DFT results

Pt2Sb (Aea2) | DFT-r2SCAN | CIE L* 81 | CIELAB a* 0.00 | CIELAB b* (+ yellow, − blue) 2 | CIE 1976 a,b chroma 2
Y5Se7 (C2/m) | r2SCAN+rVV10 | CIE L* 52 | CIELAB a* -1 | CIELAB b* (+ yellow, − blue) -9 | CIE 1976 a,b chroma 9
SmAuAs2 (Pnma) | DFT-r2SCAN | CIE L* 77 | CIELAB a* -2 | CIELAB b* (+ yellow, − blue) 1 | CIE 1976 a,b chroma 2
YPd2P2 (I4/mmm) | DFT-r2SCAN | CIE L* 73 | CIELAB a* 0.00 | CIELAB b* (+ yellow, − blue) 1 | CIE 1976 a,b chroma 1
BaSrCa4 (F-43m) | DFT-r2SCAN | CIE L* 88 | CIELAB a* -3 | CIELAB b* (+ yellow, − blue) 4 | CIE 1976 a,b chroma 4
Mg8Au6Al (R-3) | DFT-r2SCAN | CIE L* 85 | CIELAB a* -2 | CIELAB b* (+ yellow, − blue) 2 | CIE 1976 a,b chroma 2
Sr2AgO3 (Immm) | DFT-r2SCAN | CIE L* 54 | CIELAB a* 24 | CIELAB b* (+ yellow, − blue) 17 | CIE 1976 a,b chroma 29
Ti3NbGa2N2 (P3m1) | DFT-r2SCAN | CIE L* 79 | CIELAB a* -5 | CIELAB b* (+ yellow, − blue) 2 | CIE 1976 a,b chroma 5
Rb2YZn3F12 (R-3m) | DFT-r2SCAN | CIE L* 15 | CIELAB a* 3 | CIELAB b* (+ yellow, − blue) 2 | CIE 1976 a,b chroma 3
SrPt (Cmcm) | DFT-r2SCAN | CIE L* 70 | CIELAB a* 3 | CIELAB b* (+ yellow, − blue) -5 | CIE 1976 a,b chroma 6
ThGa (Pnma) | DFT-r2SCAN | CIE L* 82 | CIELAB a* 1 | CIELAB b* (+ yellow, − blue) -1 | CIE 1976 a,b chroma 1
TiPd5Au6 (Cmmm) | DFT-r2SCAN | CIE L* 84 | CIELAB a* -1 | CIELAB b* (+ yellow, − blue) 2 | CIE 1976 a,b chroma 3
Zr2Co6C (Fm-3m) | DFT-r2SCAN | CIE L* 80 | CIELAB a* 2 | CIELAB b* (+ yellow, − blue) -2 | CIE 1976 a,b chroma 3
YZrB4 (P6/mmm) | DFT-r2SCAN | CIE L* 71 | CIELAB a* -4 | CIELAB b* (+ yellow, − blue) -2 | CIE 1976 a,b chroma 5
Mg2AuGe (Pmmn) | DFT-r2SCAN | CIE L* 92 | CIELAB a* -1 | CIELAB b* (+ yellow, − blue) 4 | CIE 1976 a,b chroma 4
chromium(III) telluride (P-31c) | DFT-r2SCAN | CIE L* 67 | CIELAB a* -1 | CIELAB b* (+ yellow, − blue) 1 | CIE 1976 a,b chroma 1
Y2IrInC (P4/mmm) | DFT-r2SCAN | CIE L* 75 | CIELAB a* 4 | CIELAB b* (+ yellow, − blue) -1 | CIE 1976 a,b chroma 4
SrIrCu2 (R-3m) | DFT-r2SCAN | CIE L* 76 | CIELAB a* -1 | CIELAB b* (+ yellow, − blue) -3 | CIE 1976 a,b chroma 3
Pt3B (P6322) | DFT-r2SCAN | CIE L* 80 | CIELAB a* -1 | CIELAB b* (+ yellow, − blue) 6 | CIE 1976 a,b chroma 6
cubic double perovskite Ba2CaOsO6 | DFT-r2SCAN | CIE L* 50 | CIELAB a* -1 | CIELAB b* (+ yellow, − blue) -8 | CIE 1976 a,b chroma 8
FeCo3 (P4/nmm) | DFT-r2SCAN | CIE L* 76 | CIELAB a* 2 | CIELAB b* (+ yellow, − blue) -2 | CIE 1976 a,b chroma 3
CsCl-type TaW | DFT-r2SCAN | CIE L* 75 | CIELAB a* 4 | CIELAB b* (+ yellow, − blue) 0.00 | CIE 1976 a,b chroma 4
Sr2NiRh3As4 (P-4m2) | DFT-r2SCAN | CIE L* 74 | CIELAB a* 1 | CIELAB b* (+ yellow, − blue) 9 | CIE 1976 a,b chroma 9
Ca2Pd4ZnSi3 (P-4m2) | DFT-r2SCAN | CIE L* 84 | CIELAB a* 3 | CIELAB b* (+ yellow, − blue) 7 | CIE 1976 a,b chroma 7
Sr2Cu4AuSb3 (P-4m2) | DFT-r2SCAN | CIE L* 72 | CIELAB a* 7 | CIELAB b* (+ yellow, − blue) 0.00 | CIE 1976 a,b chroma 7
La4ZnIn3 (P4/mmm) | DFT-r2SCAN | CIE L* 83 | CIELAB a* -5 | CIELAB b* (+ yellow, − blue) 3 | CIE 1976 a,b chroma 6
Ni6GeAs (P4/mmm) | DFT-r2SCAN | CIE L* 85 | CIELAB a* 1 | CIELAB b* (+ yellow, − blue) 9 | CIE 1976 a,b chroma 9
Pd8AuIn2 (C2/m) | DFT-r2SCAN | CIE L* 81 | CIELAB a* 1 | CIELAB b* (+ yellow, − blue) 4 | CIE 1976 a,b chroma 5
CePtAl (Pnma) | DFT-r2SCAN | CIE L* 77 | CIELAB a* 1 | CIELAB b* (+ yellow, − blue) 3 | CIE 1976 a,b chroma 3
SrCu4Ga2 (I4/mcm) | DFT-r2SCAN | CIE L* 74 | CIELAB a* 7 | CIELAB b* (+ yellow, − blue) 2 | CIE 1976 a,b chroma 8
ErTi2Ga4 (I4/mmm) | DFT-r2SCAN | CIE L* 76 | CIELAB a* 1 | CIELAB b* (+ yellow, − blue) 2 | CIE 1976 a,b chroma 2
Pt2Te3S (C2/m) | r2SCAN+rVV10 | CIE L* 75 | CIELAB a* -1 | CIELAB b* (+ yellow, − blue) 0.00 | CIE 1976 a,b chroma 1